Within HSE, the point defect Pd_{i} in wurtzite cadmium selenide (P6_3mc, no. 186) is found to have a dNN(Pd–Se) at q = +1 of 2.50 Å and a dNN(Pd–Se) at q = 0 of 2.58 Å.